DFT results

We ran r2SCAN+U on BaF4Fe in Cmc21 and found that its spontaneous polarisation is 11.2 μC/cm² and its switching barrier upper bound is 23.4 meV/atom. When MAX-phase CGaMo2 is calculated with DFT-r2SCAN (remark: without LO-TO splitting), the highest zone-center phonon is 609 cm-1. We ran r2SCAN+rVV10 on Bi4SSe5 in C2/m and found that its nearest neighbours (Bi–Se) is 2.67 Å and its nearest neighbours (Bi–S) is 2.94 Å. When Al2InSb3 in Cc (at 600 kelvin) is calculated with r2SCAN+rVV10, the median free path (heat carriers) is 270 nm, the median speed (heat carriers) is 2.3 km/s and the median lifetime (heat carriers) is 110 ps. We ran r2SCAN+rVV10 and r2SCAN on Ba4Bi2O in I4mm (remark: signs depend on the cell's orientation) and found that its piezoelectric stress coefficient (e15) is 0.12 C/m², its piezoelectric stress coefficient (e31) is -0.02 C/m² and its piezoelectric stress coefficient (e33) is 0.73 C/m². We ran DFT-HSE06 on the Te 3d5/2 core level of Bi2GeTe4 in R-3m and found that its binding energy from the valence band top is 569.02 eV. When electrons in chalcopyrite MgSiAs2 in I-42d is calculated with r2SCAN + SOC, the Seebeck coefficient at 600 K (doping 1e+18 per cm³) is -464 μV/K, the Seebeck coefficient at 600 K (doping 1e+19 per cm³) is -273 μV/K, the Seebeck coefficient at 600 K (doping 1e+20 per cm³) is -135 μV/K and the Seebeck coefficient at 600 K (doping 1e+21 per cm³) is -68 μV/K. When electrons in Ag2O2Pd in Immm is calculated with r2SCAN + SOC (remark: The undoped crystal's own electrons and holes change the coefficient by 10 μV/K or more up to 10¹⁸ per cm³ at 300 K, up to 10¹⁹ at 600 K and up to 10²⁰ at 900 K, and the second set's often at heavier doping and lower temperature too. Those values hang on the gap, and on giving electrons and holes the same relaxation time. r2SCAN usually makes a gap too narrow. HSE06 gives these bands a gap of 1.10 eV), the Seebeck coefficient at 600 K (doping 1e+18 per cm³) is -65 μV/K, the Seebeck coefficient at 600 K (doping 1e+19 per cm³) is -173 μV/K, the Seebeck coefficient at 600 K (doping 1e+20 per cm³) is -205 μV/K and the Seebeck coefficient at 600 K (doping 1e+21 per cm³) is -71 μV/K. We ran r2SCAN+rVV10 and r2SCAN on PbSnTe2 in R-3m and found that its strongest infrared line is 16 cm-1, its strongest infrared line's intensity is 2448 km/mol, its total infrared intensity is 3675 km/mol and its highest polar longitudinal frequency is 126 cm-1. When holes in Bi4S5Te in C2/m is calculated with r2SCAN + SOC (remark: The undoped crystal's own electrons and holes change the coefficient by 10 μV/K or more up to 10¹⁸ per cm³ at 300 K, up to 10²⁰ at 600 K and up to 10²⁰ at 900 K, and the second set's often at heavier doping and lower temperature too. Those values, of which some even have their sign reversed, hang on the gap, and on giving electrons and holes the same relaxation time. r2SCAN usually makes a gap too narrow. HSE06 gives these bands a gap of 0.33 eV), the Seebeck coefficient at 900 K (doping 1e+18 per cm³) is -121 μV/K, the Seebeck coefficient at 900 K (doping 1e+19 per cm³) is -103 μV/K, the Seebeck coefficient at 900 K (doping 1e+20 per cm³) is 107 μV/K and the Seebeck coefficient at 900 K (doping 1e+21 per cm³) is 127 μV/K. When GaO8Sr4Ta in Cmmm is calculated with DFT-r2SCAN, the calculated least direct gap with spin-orbit coupling is 4.31 eV. When pyrite-type S2Zn (at 300 kelvin) is calculated with DFT-r2SCAN, the frequency below which heat is carried in 100 nm grains (50%) is 63 cm-1 and the frequency below which heat is carried in 100 nm grains (90%) is 186 cm-1.